Calculated properties

beta-YF₃, silicon replacing fluorine, 4c site, 3 Y and 8 F neighbors at an average distance of 2.63 Å; hybrid DFT (HSE06) (remark: this charge state isn't settled); distance from the Si atom to its nearest neighbour, Y (charge -3): 2.60 Å; displacement of the Si atom from the lattice site (charge -3): 1.15 Å; distance from the Si atom to its nearest neighbour, Y (charge -4): 2.73 Å; displacement of the Si atom from the lattice site (charge -4): 1.36 Å; distance from the Si atom to its nearest neighbour, Y (charge -5): 2.67 Å; displacement of the Si atom from the lattice site (charge -5): 1.26 Å